First-principles data

With DD-PBE0 on HSE06 geometries, we obtain for the Hf-vacancy pair (Hf_Al–Va_Al) in theta-Al2O3 (charge -1, spin 1/2, on the Al site with 4 O at a mean 1.77 Å and the Al site with 6 O at a mean 1.93 Å, about Cs symmetry, nucleus: Al with 6 O at 1.84 to 1.97 Å, part of the defect, 3.48 Å from the atom with the most spin) a quadrupole coupling eQVzz/h of ²⁷Al of 3.86 MHz and a net spin on the atom (in its Voronoi cell) of 0.000 electrons.

Calculations on the Ca-Ti pair (Ca_Al–Ti_Al) in wurtzite AlN (P6_3mc, no. 186) (charge +1, spin 1/2, about C1 symmetry, nucleus: Al with 4 N at 1.85 to 1.90 Å, 1.9 Å from the atom with the most spin, the higher in isotropic coupling's size of 2 such) with r2SCAN on HSE06 geometries yield a quadrupole coupling eQVzz/h of ²⁷Al of 5.72 MHz and a net spin on the atom (in its Voronoi cell) of -0.006 electrons.